DFT results

At the vdW-DF-C09 level, cubic Ba<sub>4</sub>Ag (Pm-3m) shows a N(E) within ~0.2 eV of E<sub>F</sub> of 0.852 states/eV per atom.
According to PBE0, SnSi3 (P-4m2) (at 2 GPa) has a computed minimum direct band gap of 1.706 eV.
According to LDA, Y2AlSi2 (Immm) has a lowest optical phonon frequency at Γ (imaginary shown as negative) of 145.0 cm⁻¹.
At the r²SCAN level, monoclinic K<sub>2</sub>NaInI<sub>4</sub> (P2/m) (uniaxial strain ∥ [010]: +1.5%, transverse dimensions constant) (remark: without LO-TO splitting) shows a top zone-centre optical mode of 129 cm⁻¹.